Computed values

Task: estimate the r2SCAN with a full core hole result for an O atom (neighbours Ga at 1.81 Å (which has 4 O), In at 2.11 Å (5 O), In at 2.13 Å (5 O)) in amorphous In-Ga-Zn oxide (In:Ga:Zn = 2:1:1) (defect-free, quenched sample 5, 1 eV broadening, energy scale calibrated to ZnO's measured peak) (remark: such values missed their lab check; a learned potential made the glass).
Answer: O K-edge absorption onset at a cross section of 0.25 Mb 531.80 eV, spectral centroid E<sub>c</sub> of the oxygen K-edge absorption in the range 528 to 548 eV 538.72 eV, energy of the 1st of 4 peaks in the oxygen K-edge X-ray absorption spectrum 533.1 eV, O K-edge NEXAFS peak energy (2nd peak out of 4) 538.0 eV, E<sub>peak</sub> (O K-edge absorption, peak 3 of 4) 539.4 eV and position of the 4th of 4 absorption peaks at the O K edge 543.5 eV

Task: estimate the r²SCAN result for an O atom (bonded to 2 In and 1 Ga; 3.30 Å from the defect) at an O vacancy holding one H (charge -1; as H on metal; the missing O was bonded to 3 In and 1 Ga; nearest metals Ga at 2.0 Å, In at 2.3 Å, In at 2.3 Å, In at 2.4 Å and Ga at 2.8 Å) in amorphous In-Ga-Zn oxide (In:Ga:Zn = 2:3:1) (remark: such values missed their lab check; a learned potential made the glass; it may ionize in a larger cell; metals trap two of the electrons, and in HSE06 such forms are almost never as stable as charge +1; includes a lasting rearrangement of the glass).
Answer: electric quadrupole coupling constant C_Q of the O-17 nucleus 5.28 MHz and EFG tensor asymmetry 0.23

Task: estimate the LDA result for a 4-layer GaSe stack with AbbA BaaB AccA CaaC stacking (sites lettered from the bottom, anions in capitals) (remark: not checked against measurements).
Answer: interlayer gap d between layers 1 and 2 from the bottom, measured between facing atomic planes 3.143 angstrom, interlayer gap d between layers 2 and 3 from the bottom, measured between facing atomic planes 3.094 angstrom and interlayer gap d between layers 3 and 4 from the bottom, measured between facing atomic planes 3.142 angstrom

Task: estimate the r2SCAN+rVV10 result for the removal of one surface atom as NH3(g) on rearranged bare β-Si<sub>3</sub>N<sub>4</sub>(0001) after hydrogen adsorption to a coverage of 4.0 nm⁻² (1.50 nm² cell) (remark: not checked against measurements; an upper bound).
Answer: ΔE<sub>removal</sub> at the most favorable site found, with any ligands drawn from the surface 6.80 eV

Task: estimate the HSE06 ΔSCF on r2SCAN+rVV10 geometries result for an O atom (bonded to C) of intact adsorbed RuCpEt(CO)2 on hydroxylated monoclinic HfO2(-111), with 2.3 terminal OH and 2.3 bridging OH per nm² (coverage 0.76 per nm²) (remark: not checked against measurements).
Answer: core-level O 1s binding-energy shift (relative to O bonded to C in gaseous RuCpEt(CO)2) 0.05 eV

Task: estimate the optB88-vdW//rev-vdW-DF2 result for the elementary step MoBr<sub>4</sub>* → MoBr<sub>3</sub>* + Br* on CH<sub>3</sub>-covered Mo(110) with 7.1 preadsorbed CH<sub>3</sub> per nm² (1.12 nm² cell) (remark: the same calculation in rev-vdW-DF2 missed its lab check on clean surfaces' barriers; the clean surface's value is doubtful).
Answer: difference in gas-referenced transition-state energy between the covered and clean surfaces (covered − clean) 5.22 eV

Q: What does HSE give for an interstitial C atom close to the interface between SiO<sub>2</sub> and 4H-SiC(11-20) (0.7 Å into the amorphous SiO2 from interface 2, bonded to 1 C + 1 O at charge +2, bonded to 1 O + 2 Si at charge -2) (remark: one site in one model; one charge is only metastable; includes a wider rearrangement of the stack; the defect moves or rebonds away from this site; its depth differs with its charge; this method missed its lab check)?
A: The trap energy E<sub>T</sub> − E<sub>V</sub> for the -1/-2 transition, with E<sub>V</sub> of 4H-SiC is 4.68 eV, the depth of the -1/-2 charge transition level below the conduction band edge of 4H-SiC is -1.55 eV, the Fermi level above the amorphous SiO<sub>2</sub> VBM at which charge states -1 and -2 have equal formation energy is 6.80 eV and the (-1/-2) charge transition level below the CBM of amorphous SiO<sub>2</sub> is 0.67 eV.

Task: estimate the LAK on r2SCAN geometries result for a Ga atom (bonded to 4 O; 2.37 Å from the defect) at interstitial H (charge +1; as a hydroxyl; nearest metals Ga at 2.4 Å, Zn at 2.5 Å, Ga at 2.5 Å, Ga at 2.6 Å and Zn at 3.3 Å) in amorphous Ga-Zn oxide (Ga:Zn = 2:1) (remark: such values missed their lab check; a learned potential made the glass).
Answer: quadrupole interaction constant C_Q of the ⁷¹Ga nucleus 18.3 MHz

Task: estimate the ωB97X-D3(BJ) result for the association complex formed by RhF<sub>6</sub> and BCl<sub>3</sub> in the gas phase before they exchange ligands to yield RhClF<sub>5</sub> and BCl<sub>2</sub>F (quartet).
Answer: interatomic distance R(Rh-F) for the bond cleaved during the reaction 2.15 angstrom, bond order (Mayer) of the Rh–F bond broken on going from reactants to products 0.23, interatomic distance R(B-Cl) for the bond cleaved during the reaction 1.89 angstrom, bond order (Mayer) of the B–Cl bond broken on going from reactants to products 0.91, Rh–Cl distance (bond formed in the reaction) 3.81 angstrom and Mayer bond order of the new Rh–Cl bond made by the reaction 0.00

Q: What does r2SCAN+rVV10 give for the band of the C-H stretch of CH2 bonded to C and N (the higher in wavenumber of 2 such; 2 modes per cell) at the reacting site after the step Hf(NEtMe)4 → Hf(NEtMe)3* + NEtMe* on bare Si(100), with buckled dimers (p(2×2)) (1.2 nm² cell) (remark: not checked against measurements; the product may have lower forms)?
A: The integrated IR absorption intensity per cell, polarised along the surface normal is 6.6 km/mol.

Q: What does r2SCAN+rVV10 on r2SCAN geometries give for interstitial Rh in amorphous Nb<sub>2</sub>O<sub>5</sub> (charge +3, mean over cells) (remark: not checked against measurements; a learned potential made the glass)?
A: The activation barrier for moving 10 Å from the ground-state site is 2.62 eV.

Q: What does r2SCAN+rVV10 give for the etch step (*NH)2(*O)Si(OH) + H2O(g) → (*NH)2Si(OH)2 + *OH (H2O breaking the Si-O back bond) on amorphous Si<sub>2</sub>N<sub>2</sub>O surface with 1.7 NH<sub>2</sub>/nm², 3.4 OH/nm² and 3.4 NH/nm² (at the Si that starts bonded to O at 1.62, O at 1.66, N at 1.70 and N at 1.73 Å, whose 1.66 Å bond breaks, 1.18 nm² cell) (remark: one patch of a glass that a learned potential made; one site of one small amorphous model; the surface is metastable, as it has a lower form)?
A: The q<sub>Hirshfeld</sub>(reacting H, TS) is 0.11 e.

Q: What does r2SCAN molecular dynamics give for the recoil ejection of Ru from the surface of Ru(0001), with a full layer of H in fcc hollows (kick along the outward normal to the Ru atom, which has 9 Ru-Ru and 3 Ru-H bonds to the surface and lies 1.04 Å below the highest atom, 1.01 nm² cell at 0 K, one trajectory after a recoil of 8.639 eV)?
A: The net upward shift of the ruthenium atom 139.39 fs into the trajectory is 3.52 angstrom and the net upward shift of the ruthenium atom 185.59 fs into the trajectory is 4.02 angstrom.

Task: estimate the RPBE on r2SCAN geometries result for interstitial Nb in amorphous ZrB<sub>2</sub> (relaxed from the largest voids, mean over sites) (remark: not checked against measurements; a learned potential made the glass).
Answer: solution energy relative to bulk Nb 0.23 eV

Q: What does DD-r2SCAN give for a nearest-neighbor P<sub>Ge</sub>–V<sub>Ge</sub> pair in α-quartz germanium oxide (in its lowest form at each charge) (remark: depends on the cell's size; not checked against measurements)?
A: The lowest principal elastic dipole moment at charge -1 and E<sub>F</sub> = E<sub>v</sub> (positive sign: defect expands the lattice) is -22.7 eV, the median eigenvalue of P<sub>ij</sub> for q = -1 and E<sub>F</sub> = E<sub>v</sub> (positive = lattice expansion) is -6.2 eV and the elastic dipole tensor, max. principal value (q = -1, E<sub>F</sub> at VBM, > 0 for expansion) is 2.8 eV.

Task: estimate the r2SCAN+rVV10 result for polar orthorhombic (Pca21) HfO<sub>2</sub> with Mg on 3.12% of the cation sites and Nb on 6.25% of the cation sites (stress-free, one quasi-random Hf29Nb2MgO64 cell, uniform polarization reversal with oxygen crossing the cation planes, through Pbcm).
Answer: average volume per cation in the transition-state structure 32.13 Å3 and calculated E<sub>gap</sub> (at the transition state) 3.7 eV

Task: estimate the r²SCAN result for an O vacancy with added NH near the a-HfO<sub>2</sub>/a-In<sub>2</sub>O<sub>3</sub> interface (1.3 Å into the amorphous In2O3 from interface 1) (remark: one site in one model; a nearby site is lower; a lower state of another sort isn't counted; a lower structure may be missing; the passivant doesn't stay bonded at the defect; the defect moves or rebonds away from this site; includes a wider rearrangement of the stack; an unsure charge correction; its depth differs with its charge; not checked against measurements).
Answer: binding energy relative to an isolated NH radical (positive if bound) with the Fermi level at the valence band maximum of amorphous In<sub>2</sub>O<sub>3</sub> 6.58 eV and BE vs. free NH radical (mid-gap E<sub>F</sub> in a-In<sub>2</sub>O<sub>3</sub>, positive = bound) 4.33 eV

Task: estimate the r²SCAN result for polar o-ZrO<sub>2</sub> with 6.25% of the cations replaced by Nd and 1.56% of the O sites left vacant as compensation ((111) film at 0% biaxial strain, one quasi-random Zr30Nd2O63 cell, lowest unconstrained path found for polarization reversal in 32 formula units) (remark: not checked against measurements).
Answer: energy barrier for polarization reversal 26.4 meV per formula unit

Q: What does HSE06 on r2SCAN geometries give for a Zn atom (neighbours O at 2.00, 2.03, 2.07 and 2.19 Å; H at 1.78 Å; nearest metal Ga at 2.87 Å; 1.78 Å from the defect) at an O vacancy holding one H (charge 0; as H on metal; the missing O was bonded to 1 Ga and 2 Zn; nearest metals Zn at 1.6 Å, Zn at 1.8 Å, Ga at 2.2 Å, Zn at 3.3 Å and Ga at 3.3 Å) in amorphous InGaZnO4 of low density (5.53 g/cm³) (remark: a learned potential made the glass; this form is never the stable one in HSE06)?
A: The N<sub>s</sub>↑ − N<sub>s</sub>↓ in the atom's PAW sphere is 0.010 electrons, the p-projected spin density integrated over the atomic PAW sphere is 0.009 electrons and the on-site d spin population (PAW sphere) is 0.003 electrons.

Q: What does r2SCAN+rVV10 give for ZrS<sub>2</sub> under SnSSe (S-Sn-Se from the bottom), AbC AcB-stacked bilayer (sites lettered from the bottom, anions in capitals, strained to a common lattice) (remark: not checked against measurements)?
A: The calculated E<sub>gap</sub> is 1.2 eV.

Task: estimate the LDA on r2SCAN+rVV10 geometries result for a wurtzite Al<sub>0.67</sub>Sc<sub>0.33</sub>N(0001) film sandwiched between two Pt(111) electrodes under short-circuit boundary conditions (8 cation planes thick, ordered alloy with zigzag chains of the rarer cation, fcc Pt strained to fit the film, abrupt single-domain model, polarized from bottom to top, with one added N atom in the layer of cation plane 6 from the bottom, one per 55 Å², neutral cell) (remark: not checked against measurements).
Answer: ΔE<sub>f</sub>(added N), N<sub>2</sub> reference at 0 K, uncorrected 2.35 eV

Q: What does HSE give for a nearest-neighbor B<sub>Si</sub>–Ti<sub>Hf</sub> pair in zircon-type hafnium orthosilicate (charge 0, spin 1/2, about Cs symmetry, nucleus: B with 3 O at 1.40 Å, part of the defect, 2.27 Å from the atom with the most spin) (remark: a lower, rearranged state exists; in a test radical the isotropic part was over 25% off the all-electron value)?
A: The smallest-magnitude principal value of the ¹¹B hyperfine tensor is -1.80 MHz, the intermediate-magnitude principal value of the ¹¹B hyperfine tensor is -2.10 MHz, the boron-11 HFC principal value (largest in magnitude) is 2.87 MHz and the core contribution to A<sub>iso</sub>(¹¹B) is 0.12 MHz.

Q: What does LAK on r2SCAN geometries give for an O atom (bonded to 2 Ga and 1 Zn; 3.94 Å from the defect) at an O vacancy holding one H (charge -1; as H on metal; the missing O was bonded to 1 Ga and 3 Zn; nearest metals Ga at 1.8 Å, Zn at 1.9 Å, Zn at 2.5 Å, Zn at 2.9 Å and Zn at 3.3 Å) in amorphous phase of In-Ga-Zn-O with 2:1:3 cation stoichiometry (remark: such values missed their lab check; a learned potential made the glass; it may ionize in a larger cell; metals trap two of the electrons, and in HSE06 such forms are almost never as stable as charge +1)?
A: The electric quadrupole coupling constant C_Q of the O-17 nucleus is 4.35 MHz.

Task: estimate the r²SCAN result for a Zn atom (bonded to 4 O at 1.91 to 2.07 Å) in amorphous oxide of In and Zn in the atomic ratio 1:3 (defect-free, quenched sample 5) (remark: such values missed their lab check; a learned potential made the glass; the sign means little, as η is near 1).
Answer: QCC C_Q for Zn-67 13.0 MHz and EFG tensor asymmetry 0.94

Task: estimate the LC-ωPBE-D3(BJ)/SMD//B3LYP-D4 result for SiF<sub>3</sub>-SiH<sub>3</sub> + HF<sub>2</sub>⁻ + NH<sub>4</sub>⁺ (aqueous Si–Si cleavage, Si cluster model) (3 further explicit waters, etchant at 1 mol/L, its parts already together, an alternative to the lowest path found, associative path) (remark: this method missed its lab check).
Answer: largest free energy barrier at 25 °C measured from the reactants or any preceding minimum 80.8 kJ/mol

Task: estimate the PBEsol at r2SCAN's lattice result for Si<sub>i</sub> in 3C-silicon carbide (3C polytype, charge 0, C2v symmetry, local vibrational mode: the 3rd highest of 4, mostly of atoms other than the defect's Si, in a phonon gap) (remark: its lab check passed, but had no case like this).
Answer: harmonic vibrational frequency 680 cm⁻¹

Task: estimate the GGA-PBEsol result for the band of the symmetric Rh-Ti stretch of Ti bonded to two Cl and four Rh (mixed with the symmetric Ti-Cl stretch of Cl bonded to Rh and Ti; one mode per cell) at the reacting site after the step TiCl3* → TiCl2* + Cl* (earlier: TiCl4 dissociates at its bond to Cl) on clean Rh(111) (1.0 nm² cell) (remark: not checked against measurements; the product may have lower forms).
Answer: integrated IR absorption intensity per cell, polarised along the surface normal 10 km/mol

Task: estimate the r²SCAN result for H interstitial in amorphous In-Sn-O (In:Sn = 5:1) (remark: a learned potential made the glass; not checked against measurements; some of its traps are shallow in r2SCAN, and may ionise in a larger cell).
Answer: standard deviation across sites of the energy of a hydroxyl next to two trapped electrons relative to the hydride in charge state -1 0.52 eV

Q: What does HSE06 on r2SCAN+rVV10 geometries give for polar o-Hf<sub>0.5</sub>Zr<sub>0.5</sub>O<sub>2</sub> with 12.5% of the cations replaced by Tm and 3.12% of the O sites left vacant as compensation (stress-free, one quasi-random Hf14Zr14Tm4O62 cell, lowest unconstrained path found for polarization reversal in 32 formula units) (remark: 4f levels left out)?
A: The calculated E<sub>gap</sub> (at the transition state) is 5.2 eV.

Q: What does HSE give for a nearest-neighbor Al<sub>Si</sub>–Na<sub>i</sub> pair in quartz (silicon dioxide) [P3<sub>2</sub>21] (charge +1, spin 1/2, about C1 symmetry, nucleus: O with 2 Si at 1.60 to 1.63 Å, 2.57 Å from the atom with the most spin) (remark: HSE06, which gave the structure, may spread the hole too far)?
A: The ¹⁷O isotropic hyperfine coupling constant is -10.7 MHz, the ¹⁷O anisotropic hfi parameter (A∥ − a)/2 is -11.0 MHz, the ¹⁷O quadrupole coupling constant is -5.11 MHz, the asymmetry parameter of the electric-field-gradient (EFG) tensor is 0.21, the spin-up minus spin-down electron count in the atom's Voronoi cell is 0.060 electrons and the N<sub>s</sub>↑ − N<sub>s</sub>↓ in the atom's PAW sphere is 0.002 electrons.

Task: estimate the HSE06 ΔSCF on r2SCAN geometries result for Pt<sub>i</sub> in α-aluminium oxide (charge +4, atom: Pt with 6 O at 1.98 Å and 2 Al at 2.37 Å, part of the defect) (remark: such values missed their lab check, which had only other elements; metastable, as the same atoms form a lower defect).
Answer: Pt 4f XPS chemical shift vs. Pt on the Al site (q = +1) 2.17 eV

Task: estimate the PBEsol + non-self-consistent spin-orbit coupling on rescaled r2SCAN geometries result for a freestanding 0.71-nm-thick (0001)-oriented thin film of hexagonal WC (tungsten carbide) [P-6m2] (5 atomic layers, both faces W-terminated, with 6.8 N atoms/nm² adsorbed in an ordered layer on the top face, 300 K, current along [11-20]) (remark: not checked against measurements).
Answer: Sharvin conductance per width G<sub>Sh</sub>/W at a Fermi-level offset of -0.2 eV 7.28 G₀/nm, Sharvin conductance per width G<sub>Sh</sub>/W at a Fermi-level offset of -0.1 eV 6.68 G₀/nm, Sharvin conductance per width G<sub>Sh</sub>/W at a Fermi-level offset of +0.1 eV 5.00 G₀/nm and Sharvin conductance per width G<sub>Sh</sub>/W at a Fermi-level offset of +0.2 eV 4.41 G₀/nm